Computed values

With DD-PBE0 on HSE06 geometries, we obtain for fluorine substituting for oxygen adjacent to fluorine substituting for oxygen in rutile (TiO2) (charge 0, spin 1, about C2 symmetry, nucleus: Ti with 6 O at 1.87 to 2.03 Å, 2.87 Å from the atom with the most spin, mean of 2 alike) (remark: not checked against measurements) a CQ(⁴⁷Ti) of 22.8 MHz.

With PBEsol on HSE06 geometries, we obtain for Ti on Hf's site next to interstitial F in monoclinic HfO2 in P21/c (charge -2, spin 1/2, about C1 symmetry, nucleus: Ti with 7 O at 1.97 to 2.39 Å, part of the defect and with the most spin) (remark: not checked against measurements) a CQ(⁴⁷Ti) of 32.1 MHz.

With PBEsol on HSE06 geometries, we obtain for Ti on Zr's site next to interstitial O in monoclinic ZrO2 in P21/c (charge -1, spin 1/2, about C1 symmetry, nucleus: Ti with 7 O at 1.84 to 2.61 Å, part of the defect, 3.64 Å from the atom with the most spin) (remark: not checked against measurements; this charge is never the stable one; the sign means little, as η is near 1) a CQ(⁴⁷Ti) of -24.1 MHz.

With DD-PBE0 on HSE06 geometries, we obtain for titanium substituting for silicon adjacent to oxygen substituting for carbon in 4H-SiC in P63mc, hexagonal (4H polytype, charge +1, spin 1/2, on the hexagonal site of C and the quasi-cubic site of Si, about Cs symmetry, nucleus: Ti with 3 C at 2.00 to 2.14 Å and 1 O at 2.13 Å, part of the defect and with the most spin) (remark: not checked against measurements) a CQ(⁴⁷Ti) of -27.3 MHz.

With r2SCAN on HSE06 geometries, we obtain for titanium substituting for gallium adjacent to lithium substituting for gallium in β-Ga2O3 in C2/m, monoclinic (charge +2, spin 3/2, on the Ga site with 4 O at a mean 1.84 Å and the Ga site with 6 O at a mean 2.00 Å, about Cs symmetry, nucleus: Ti with 6 O at 1.88 to 2.13 Å, part of the defect, 3.65 Å from the atom with the most spin) (remark: not checked against measurements; the ground state is unsure; the sign means little, as η is near 1) a CQ(⁴⁷Ti) of 29.6 MHz.

Calculations on rhodium substituting for titanium in antiferrodistortive SrTiO3 (charge +1, spin 1, about C1 symmetry, nucleus: Ti with 6 O at 1.85 to 2.14 Å, 3.99 Å from the atom with the most spin, mean of 2 alike) with r2SCAN on HSE06 geometries (remark: not checked against measurements; some of the distortion may be the host's own) yield a CQ(⁴⁷Ti) of 21.4 MHz.

With PBEsol on HSE06 geometries, we obtain for titanium substituting for indium adjacent to magnesium substituting for indium in bixbyite In2O3 (charge +1, spin 1/2, on the In site with 6 O at a mean 2.18 Å and the In site with 6 O at a mean 2.19 Å, about C1 symmetry, nucleus: Ti with 6 O at 1.93 to 2.06 Å, part of the defect, 1.93 Å from the atom with the most spin) (remark: not checked against measurements; a lower, rearranged state exists) a CQ(⁴⁷Ti) of -16.0 MHz.

Calculations on titanium substituting for magnesium adjacent to scandium substituting for magnesium in MgO in Fm-3m, cubic (charge +1, spin 1, about C2v symmetry, nucleus: Ti with 6 O at 2.13 to 2.16 Å, part of the defect and with the most spin) with r2SCAN on HSE06 geometries (remark: not checked against measurements) yield a CQ(⁴⁷Ti) of -30.6 MHz.

Calculations on titanium substituting for lanthanum in hexagonal La2O3 (charge 0, spin 1/2, about Cs symmetry, nucleus: Ti with 4 O at 1.91 to 2.03 Å, part of the defect and with the most spin) with r2SCAN on HSE06 geometries (remark: not checked against measurements) yield a CQ(⁴⁷Ti) of -32.7 MHz.

Calculations on titanium substituting for silicon adjacent to antisite silicon on the nitrogen sublattice in β-Si3N4 (charge +2, spin 3/2, on the N site with 3 Si at a mean 1.74 Å, about Cs symmetry, nucleus: Ti with 5 N at 2.34 to 2.75 Å and 3 Si at 2.56 to 2.66 Å, part of the defect and with the most spin) with HSE06 (remark: not checked against measurements; the ground state is unsure) yield a CQ(⁴⁷Ti) of -26.3 MHz and a nuclear quadrupole coupling asymmetry η of 0.24.

Calculations on an oxygen vacancy defect adjacent to titanium substituting for hafnium in HfSiO4 in I41/amd, tetragonal (charge -2, spin 1, about Cs symmetry, nucleus: Ti with 6 O at 2.21 to 2.55 Å, part of the defect and with the most spin) with DD-PBE0 on HSE06 geometries (remark: not checked against measurements) yield a CQ(⁴⁷Ti) of -19.1 MHz.

With DD-PBE0 on HSE06 geometries, we obtain for Al on Zr's site next to Ti on Hf's site in HfZrO4 in Pc (polar orthorhombic phase, Hf and Zr in alternate (001) planes, charge -2, spin 1/2, about C1 symmetry, nucleus: Ti with 6 O at 2.02 to 2.20 Å, part of the defect and with the most spin) (remark: not checked against measurements) a CQ(⁴⁷Ti) of 50.1 MHz.